Formula	Space group	Theory	Remark	Directionally averaged hole effective mass (harmonic mean) [m0]
WOBr<sub>2</sub>I<sub>2</sub>	P1	rev-vdW-DF2	doubtful	0.494
Ba3Y2MoO9	P-3m1	r2SCAN	-	1.289